Simulation summary

Q: What does HSE06 ΔSCF on r2SCAN+rVV10 geometries give for a surface Al atom (bonded to 4 O; 2.4 Å below the adsorbate-free surface's top heavy atom) beside reacted HfCl4 (split into Cl3Hf (on Al and O) and Cl (on Al)) on clean amorphous Al₂O₃ surface (coverage = 0.90/nm2) (remark: its lab check passed, but had no case like this; one small patch, and a learned potential made the glass; its calibration, in a metal, may not carry over; other products may be lower)?
A: The Al 2p3/2 core ionization energy (relative to the vacuum level of the surface with no adsorbate, calibrated using one experimental peak) is 80.41 eV.